Li4SrN2 (space group I4_1/amd, No. 141); r²SCAN; average phonon frequency of the Li atoms: 416 cm⁻¹; average phonon frequency of the Sr atoms: 129 cm⁻¹; average phonon frequency of the N atoms: 369 cm⁻¹
MgGa2TeSe3 (space group P1, No. 1); r2SCAN+rVV10; average phonon frequency of the Mg atoms: 240 cm⁻¹; average phonon frequency of the Ga atoms: 173 cm⁻¹; average phonon frequency of the Te atoms: 109 cm⁻¹; average phonon frequency of the Se atoms: 145 cm⁻¹
LiErP4O12 (lithium erbium tetraphosphate) (space group C2/c, No. 15); r²SCAN; average phonon frequency of the Li atoms: 389 cm⁻¹; average phonon frequency of the Er atoms: 126 cm⁻¹; average phonon frequency of the P atoms: 647 cm⁻¹; average phonon frequency of the O atoms: 538 cm⁻¹
Cd2Si2As3P (space group C2, No. 5); r²SCAN; average phonon frequency of the Cd atoms: 100 cm⁻¹; average phonon frequency of the Si atoms: 336 cm⁻¹; average phonon frequency of the As atoms: 177 cm⁻¹; average phonon frequency of the P atoms: 295 cm⁻¹
ordered Ba0.25Ca0.75Te (space group P6_3/mmc, No. 194); r2SCAN+rVV10; average phonon frequency of the Ba atoms: 88 cm⁻¹; average phonon frequency of the Ca atoms: 156 cm⁻¹; average phonon frequency of the Te atoms: 90 cm⁻¹
Ti4Co7Ge6 (space group Im-3m, No. 229); r²SCAN; average phonon frequency of the Ti atoms: 199 cm⁻¹; average phonon frequency of the Co atoms: 215 cm⁻¹; average phonon frequency of the Ge atoms: 206 cm⁻¹
indium beta-alumina (InAl11O17); r²SCAN; average phonon frequency of the In atoms: 48 cm⁻¹; average phonon frequency of the Al atoms: 448 cm⁻¹; average phonon frequency of the O atoms: 521 cm⁻¹
ZnBeSe2 (space group Pmn2_1, No. 31); r²SCAN; average phonon frequency of the Zn atoms: 156 cm⁻¹; average phonon frequency of the Be atoms: 435 cm⁻¹; average phonon frequency of the Se atoms: 166 cm⁻¹
Ba2Cd(BO3)2 (space group C2/m); r²SCAN; average phonon frequency of the Ba atoms: 105 cm⁻¹; average phonon frequency of the Cd atoms: 129 cm⁻¹; average phonon frequency of the B atoms: 876 cm⁻¹; average phonon frequency of the O atoms: 439 cm⁻¹
Zr2Te (space group Pnma, No. 62); r²SCAN; average phonon frequency of the Zr atoms: 150 cm⁻¹; average phonon frequency of the Te atoms: 140 cm⁻¹
Ba3Ga(BO3)3 (space group R-3); r²SCAN; average phonon frequency of the Ba atoms: 110 cm⁻¹; average phonon frequency of the Ga atoms: 219 cm⁻¹; average phonon frequency of the B atoms: 884 cm⁻¹; average phonon frequency of the O atoms: 466 cm⁻¹
SiSe2 (silicon diselenide) (space group P2_1/c, No. 14); r2SCAN+rVV10; average phonon frequency of the Si atoms: 368 cm⁻¹; average phonon frequency of the Se atoms: 145 cm⁻¹